DFT results

formula & case & method & remark & reaction energy (from the separated reactants to the adsorbed products) [eV] \\
\hline
clean W(110) & reaction HfCp(OMe)3 → Hf(C5H5)(OMe)2* + OMe* (HfCp(OMe)3 = (cyclopentadienyl)trimethoxohafnium), 1.13 nm² cell & rev-vdW-DF2//r²SCAN+rVV10 & not checked against measurements & -3.39 \\